{"compound": "H interstitial in amorphous Ga-Zn-O (Ga:Zn = 2:1)", "system": "q = -1, hydroxyl site: O coordinated by Ga (1.86 Å), Ga (1.93 Å), next O 1.66 Å away from H", "method": "r2SCAN", "remark": "a learned potential made the glass; this method's wavenumbers just missed their lab check", "harmonic O-H stretch wavenumber [cm-1]": 3129, "O-H bond length [Å]": 0.994, "Bader charge of H [e]": 0.64}